DFT results

Nb20S41Sc4 (space group R3m) / r²SCAN+rVV10 / density ρ 4.35 g/cm³ / signed distance to the hull of all other phases (positive above) 26 meV per atom / energy of cohesion 5.72 eV/atom / Fermi-level density of states 0.38 per eV per atom
CuZn7Co15ThS32 (space group R3m) / DFT-r2SCAN / average volume per atom 16.1 Å³/atom
GaGeNi (space group F-43m) / DFT-r2SCAN / modulus of elasticity in shear 46 GPa / E-modulus 121 GPa
O2PdZn(102) surface (space group P42/mmc) / DFT-r2SCAN / E_surf 1.25 J/m2
Sb4TeSe5 (space group C2/m) / r²SCAN+rVV10 / density ρ 5.98 g/cm³ / signed distance to the hull of all other phases (positive above) 39 meV per atom / energy of cohesion 2.95 eV/atom
Co2CrN3 (space group Imm2) / DFT-r2SCAN / incompressibility 179 GPa
ScAlO3 (scandium aluminate) (space group R-3) / DFT-r2SCAN / formation energy from the elements -3.51 eV/atom
Cd4Li3SbTe8 (space group P-4) / r²SCAN+rVV10 / average volume per atom 33.0 Å³/atom
Cu4In5Nb (space group P4/mmm) / DFT-r2SCAN / density ρ 8.39 g/cm³ / signed distance to the hull of all other phases (positive above) 110 meV per atom / energy of cohesion 3.37 eV/atom / Fermi-level density of states 0.32 per eV per atom
Cu6S2Se (space group P41212) / DFT-r2SCAN / magnetic moment 0.00 μB per atom
LiBeB5As (space group C2/m) / r²SCAN+rVV10 / calculated band gap 2.55 eV
Hf2O6Ti (space group P21/c) / r²SCAN0 / magnetic moment 0.00 μB per atom
AlC2GaTi3 (space group P3m1) / DFT-r2SCAN / average volume per atom 13.6 Å³/atom
BePb26S27 (space group R3m) / r²SCAN+rVV10, harmonic / frequency of the lowest-lying optic mode at the Brillouin-zone centre (r²SCAN, imaginary taken as negative) 34 cm-1 / highest q = 0 phonon frequency from the analytic part of the r2SCAN dynamical matrix 592 cm-1 / r²SCAN maximum phonon frequency ω_max 594 cm-1
Pt6SbSn (space group P4mm) / DFT-r2SCAN / density ρ 16.85 g/cm³ / signed distance to the hull of all other phases (positive above) 42 meV per atom / energy of cohesion 5.27 eV/atom / Fermi-level density of states 0.49 per eV per atom
Ac2GaAlO6 (space group P4/mmm), (102) surface / DFT-r2SCAN / E_surf 1.62 J/m2